2H-MoS$_{2}$ in P6$_{3}$/mmc, hexagonal, $\mathrm{N_{i}}$ defect / DD-RSH-CAM (remark: a lower state may be missing; this method missed its lab check on levels) / 300 K emission peak width (FWHM) for capture of a CBM electron by the 0 charge state: 0.20 eV
2H-WS$_{2}$, $\mathrm{Bi_{S}}$ defect / DD-RSH-CAM (remark: this method missed its lab check on levels) / 300 K emission peak width (FWHM) for capture of a CBM electron by the 0 charge state: 0.17 eV